Simulation summary

compound	symmetry	system	method	enthalpy of formation [eV per atom]
Y0.75Pr0.25VO3	Pnma	random alloy	r2SCAN+U	-3.25
monoclinic AlMoO3	P21/m, No. 11	-	r2SCAN+U	-2.57
Fe1.5Pd0.5MnAl	I4mm, No. 107	statistically disordered mixed crystal	r2SCAN meta-GGA	-0.20
L12 MnZn3	Pm-3m	-	r2SCAN meta-GGA	-0.10
Fe0.5Al0.5Pt3	Pm-3m	random alloy	r2SCAN meta-GGA	-0.51
Hf3O3N2	Cm	-	r2SCAN meta-GGA	-2.97
Co3Bi2S2	C2/m	-	r2SCAN+rVV10	-0.17
Pb0.5Rh0.5O2	P42/mnm, No. 136	statistically disordered mixed crystal	r2SCAN meta-GGA	-0.89